Measurements on Lu2O3 (Ia-3) find a formation enthalpy of -449.8 kcal/mol (298 K). When Lu2O3 [Pnma] is calculated with r2SCAN meta-GGA, the formation energy per atom is -3.75 eV atom⁻¹.